Crystal, Symmetry, System, Theory, Remark, Result
perovskite-type Mn₄C, -, (111)-plane biaxial strain: -1%, TPSS, doubtful, density of states within about 0.2 eV of the Fermi level 0.720 states/eV per atom; spin polarisation near the Fermi level 36.34 %; largest spin moment on one atom 3.459 μB
ordered W₀.₅Mo₀.₅N, #164, -, LDA, -, density of states within about 0.2 eV of the Fermi level 0.455 states/eV per atom; mean Fermi velocity 7.208 10⁵ m/s